{"compound": "Al2O3", "space_group": "R-3c", "system": "cleavage through a sheet of Ca on Al sites in the (01-12) plane, corundum-type structure, 2.05 Ca per nm² or 1 per 2 primitive cells of the plane, neutral cell, cut between atomic planes 1.35 Å apart, with O outermost on both sides", "method": "PBEsol on rescaled r²SCAN geometries", "remark": "not checked against measurements", "change in rigid work of separation per Ca atom relative to the pure crystal [eV]": -1.20, "critical stress σ_c for rigid cleavage, estimated at the r²SCAN peak-stress opening [GPa]": 36.8, "relative change in cohesive strength vs. the pure crystal (estimated at the r2SCAN peak-stress separation) [%]": -8.5}